First-principles data

Crystal & Case & Method & Remark & Result \\
\hline
hydroxylated α-cristobalite SiO$_2$(101) surface with a single-silanol density of 4.9 OH/nm² & etch step (*O)2SiF2 + HCl(g) → (*O)SiClF2 + *OH (HCl breaking the Si-O back bond; once the site has reacted with 1 HF), in-plane supercell area: 1.63 nm2 & rev-vdW-DF2//r2SCAN+rVV10 & r2SCAN+rVV10 missed its lab check on barriers & forward activation barrier starting from the adsorbed reactant 1.59 eV; transition state energy with respect to the separated reactants 1.11 eV; E$_a$,rev 0.89 eV \\
β-Si3N4(0001) with 6.0 OH and 6.0 NH per nm² & etch step (*N)2(*NH)Si(OH) + H2O(g) → (*N)2Si(OH)2···*NH2 (H2O adding across the Si-N back bond (to *NH), with a neighbouring group of the surface as the proton's relay), 1.50 nm² cell & HSE06-D3(BJ)//r2SCAN+rVV10 with a ωB97M-V cluster correction & r2SCAN+rVV10 missed its lab check on barriers; the surface is metastable, as it has a lower form & E(TS) − E(adsorbed reactants) 1.96 eV; TS energy relative to isolated reactants 1.38 eV; activation energy of the reverse reaction 0.39 eV \\
otherwise H-covered Si(001)-2×1 & reaction Si2H5* + H* → SiH2* + SiH4(g) (elimination from an adsorbed fragment; the group's SiH3 leaves with the other site's H) at neighbouring atoms of two dimers in one row (Ge-Si2H5 and Ge-H), 2.36 nm² cell & RPBE//r2SCAN+rVV10 & not checked against measurements & activation energy E$_a$ 2.40 eV; reverse barrier from the adsorbed products 1.48 eV \\
Si(111), with one H on each top Si atom & etch step (*Si)3Si• + CF3I(g) → (*Si)3SiI + CF3(g) (the dangling bond taking I from CF3I), 1.15 nm² cell & RPBE//r2SCAN+rVV10 & r2SCAN+rVV10 missed its lab check on barriers; a barrierless path may exist; semilocal DFT tends to lower or remove radicals' barriers & E(TS) − E(adsorbed reactants) 0.44 eV; TS energy relative to isolated reactants 0.60 eV; reverse barrier from the adsorbed products 0.97 eV; overall energy barrier (largest increase from any state to a subsequent one, including desorption) 0.60 eV \\
OH-terminated α-Al$_2$O$_3$(0001) with a bridging-OH coverage of 15.3 per nm² & reaction O-H* + (O)2AlEt* → (O)3Al* + C2H6 (later ligand exchange; following O-H* + AlEt3 → O-AlEt2* + C2H6 and then O-H* + O-AlEt2* → (O)2AlEt* + C2H6; the grafted Al is bonded to one Al, two O and one OH of the surface), 1.37 nm² simulation cell & HSE06-D3(BJ)//r2SCAN+rVV10 & r2SCAN+rVV10 missed its lab check on barriers & activation energy E$_a$ 1.98 eV \\